{"compound": "Ba3SrO4", "space_group": "Pm-3m, No. 221", "method": "rigid-ion Morse (force field)", "remark": "doubtful: the cell and its end members may not have kept one structure", "energy relative to the composition-weighted average of BaO and SrO in their Fm-3m forms [meV/atom]": 26.71}
{"compound": "BaSr3O4", "space_group": "Pm-3m, No. 221", "method": "RPA@r2SCAN", "energy relative to the composition-weighted average of BaO and SrO in their Fm-3m forms [meV/atom]": 42.80}